DFT results

Ni2FeSe4 [C2/m] was studied in r²SCAN, where its bulk resistivity times mean free path along the axis where the product is largest equals 35.3 ×10⁻¹⁶ Ω m² and its spin polarization P of the electric current equals -48 %.
TiCoNiPt [Pmmm] was studied in r²SCAN, where its bulk resistivity times mean free path along the axis where the product is largest equals 30.0 ×10⁻¹⁶ Ω m² and its spin polarization P of the electric current equals -30 %.
Within r²SCAN, Zr₆MoRh [I4/mmm] is found to have a bulk resistivity times mean free path along the axis where the product is largest of 20.7 ×10⁻¹⁶ Ω m².
Within r²SCAN, SrCa6Mg5 [Cmmm] is found to have a bulk resistivity times mean free path along the axis where the product is largest of 26.2 ×10⁻¹⁶ Ω m².
Sc₆IrSb₂ [P-62m] was studied in r²SCAN, where its bulk resistivity times mean free path along the axis where the product is largest equals 64.0 ×10⁻¹⁶ Ω m² and its spin polarization P of the electric current equals 52 %.
Within r²SCAN, W₅Ge₃ [I4/mcm] is found to have a bulk resistivity times mean free path along the axis where the product is largest of 17.7 ×10⁻¹⁶ Ω m².
CaAu2ZnAl2 [P-3m1] was studied in r²SCAN, where its bulk resistivity times mean free path along the axis where the product is largest equals 41.6 ×10⁻¹⁶ Ω m².
Within r²SCAN, PdPt₂Cu [Imma] is found to have a bulk resistivity times mean free path along the axis where the product is largest of 7.78 ×10⁻¹⁶ Ω m².
Ni2RhBi4 [C2/m] was studied in r²SCAN, where its bulk resistivity times mean free path along the axis where the product is largest equals 26.1 ×10⁻¹⁶ Ω m².
Within r²SCAN, Ca₃PtIn₃Si₂ [P-62m] is found to have a bulk resistivity times mean free path along the axis where the product is largest of 31.9 ×10⁻¹⁶ Ω m².
Within r²SCAN, CaNi₂As₂ [I4/mmm] is found to have a bulk resistivity times mean free path along the axis where the product is largest of 14.3 ×10⁻¹⁶ Ω m².
Within r²SCAN, BaIrSn₃ [I4mm] is found to have a bulk resistivity times mean free path along the axis where the product is largest of 30.3 ×10⁻¹⁶ Ω m².
Hf₃RuIr₂ [Cmmm] was studied in r²SCAN, where its bulk resistivity times mean free path along the axis where the product is largest equals 17.5 ×10⁻¹⁶ Ω m² and its spin polarization P of the electric current equals 20 %.
Within r²SCAN, Ni8As [I4/mmm] is found to have a bulk resistivity times mean free path along the axis where the product is largest of 9.18 ×10⁻¹⁶ Ω m² and a spin polarization P of the electric current of 10 %.
Within r²SCAN, BaMg₄Sn₂ [P4₂/mnm] is found to have a bulk resistivity times mean free path along the axis where the product is largest of 31.4 ×10⁻¹⁶ Ω m².
In₅Te [Cmmm] was studied in r²SCAN, where its bulk resistivity times mean free path along the axis where the product is largest equals 19.8 ×10⁻¹⁶ Ω m².
Within r²SCAN, Sc₈As₃Te₄Se [R-3m] is found to have a bulk resistivity times mean free path along the axis where the product is largest of 44.0 ×10⁻¹⁶ Ω m².
Within r²SCAN, MgIrSn₃ [C2/m] is found to have a bulk resistivity times mean free path along the axis where the product is largest of 36.3 ×10⁻¹⁶ Ω m².
Ba4ZnAl3 [Pmm2] was studied in r²SCAN, where its bulk resistivity times mean free path along the axis where the product is largest equals 72.4 ×10⁻¹⁶ Ω m² and its spin polarization P of the electric current equals -26 %.
Within r²SCAN, SrScTiPt₂ [I-4m2] is found to have a bulk resistivity times mean free path along the axis where the product is largest of 39.4 ×10⁻¹⁶ Ω m².
Within r²SCAN, Ta₅MnRu₆ [Immm] is found to have a bulk resistivity times mean free path along the axis where the product is largest of 15.7 ×10⁻¹⁶ Ω m² and a spin polarization P of the electric current of -18 %.
Mg₄Rh₂AgAu [R-3m] was studied in r²SCAN, where its bulk resistivity times mean free path along the axis where the product is largest equals 11.3 ×10⁻¹⁶ Ω m².
HfTa₂P [Cmcm] was studied in r²SCAN, where its bulk resistivity times mean free path along the axis where the product is largest equals 18.2 ×10⁻¹⁶ Ω m².
Ti₂VC₃ [Immm] was studied in r²SCAN, where its bulk resistivity times mean free path along the axis where the product is largest equals 15.6 ×10⁻¹⁶ Ω m².
TaSe2S [Cmcm] was studied in r2SCAN+rVV10, where its bulk resistivity times mean free path along the axis where the product is largest equals 162 ×10⁻¹⁶ Ω m².
Within r²SCAN, Y₂Ni₂Ag₃ [Cmmm] is found to have a bulk resistivity times mean free path along the axis where the product is largest of 19.7 ×10⁻¹⁶ Ω m².
Within r2SCAN+rVV10, CaIn₈Bi₆ [R-3] is found to have a bulk resistivity times mean free path along the axis where the product is largest of 41.2 ×10⁻¹⁶ Ω m².
Nb₂Te₂S [P2₁/m] was studied in r²SCAN, where its bulk resistivity times mean free path along the axis where the product is largest equals 89.7 ×10⁻¹⁶ Ω m².
LaCuGe₂ [Cmcm] was studied in r²SCAN, where its bulk resistivity times mean free path along the axis where the product is largest equals 36.0 ×10⁻¹⁶ Ω m².
LaAu₃Ge [Cm] was studied in r²SCAN, where its bulk resistivity times mean free path along the axis where the product is largest equals 18.7 ×10⁻¹⁶ Ω m².
Au₃Sn₂Sb₂ [C2/m] was studied in r2SCAN+rVV10, where its bulk resistivity times mean free path along the axis where the product is largest equals 19.3 ×10⁻¹⁶ Ω m².
Ta2CoB2 [Immm] was studied in r²SCAN, where its bulk resistivity times mean free path along the axis where the product is largest equals 31.4 ×10⁻¹⁶ Ω m².